Computed values

With HSE06, we obtain for an interstitial Ni atom in cristobalite-like germanium diselenide (I$\bar{4}$2d, no. 122) (remark: a lower state may be missing; a charge may not be stable; a further charge may be stable; this method missed its lab check) a highest stable defect charge state of 2 e. Calculations on a C-on-Al substitution in GaAlSb$_2$ (P$\bar{4}$m2, no. 115) (chemically ordered alloy) with DD-RSH-CAM (remark: this method missed its lab check) yield a highest stable defect charge state of 1 e and a lowest stable defect charge state of -1 e. Calculations on Gd on Ti's site in rhombohedral BaTiO3 (R3m) with DD-RSH-CAM (remark: this method missed its lab check) yield a highest stable defect charge state of 1 e and a lowest stable defect charge state of -1 e.